Y4Ni3PdAs4 (Pmm2) | SevenNet-l3i5 (machine-learned potential) | formation enthalpy -1.1 eV per atom
MnFe2Al3, (101) film, about 8 Å thick ({310} on the underlying cubic axes) | r2SCAN (remark: doubtful) | N(E) within ~0.2 eV of EF 0.497 states/eV per atom | spin polarization around the Fermi energy -8.41 % | maximum site-projected spin moment 3.483 Bohr magnetons